First-principles data

4H-silicon carbide in #186, pair made of interstitial C and a Mg-for-Si substitution, 4H, q = -1, Cs symmetry / PBEsol at r2SCAN's lattice / d(C–C) at the defect 1.290 angstrom